Simulation summary

benitoite-type KMgP3O9
functional: r²SCAN
compression modulus: 64 GPa

bixbyite Lu2O3
functional: r2SCAN for the defects, against the other code's G0W0 band edges
Fermi-level limit for hole doping measured upward from the one-shot GW valence band top: 0.94 eV
n-type dopability limit EC − EF (EC from one-shot GW): -0.26 eV

ilmenite-type MgTiO3
functional: HSEsol
magnetization M: 0.00 μ_B/atom

Pt2NiSn (space group I4/mmm)
functional: r²SCAN
remark: the magnetic order is undecided
magnetization M: 0.00 μ_B/atom